Computed values

Calculations on the (110) surface of MnP-type zirconium monotelluride (Pnma) (10.0-Å-thick slab) with r2SCAN yield an average DOS within approximately ±0.2 eV of the Fermi level of 0.675 states/eV per atom.
With r2SCAN, we obtain for barium titanium niobium oxide (Ba₂TiNbO₆) (P4/mmm) a lattice constant a of 4.054 Å and a c-axis lattice parameter of 8.098 Å.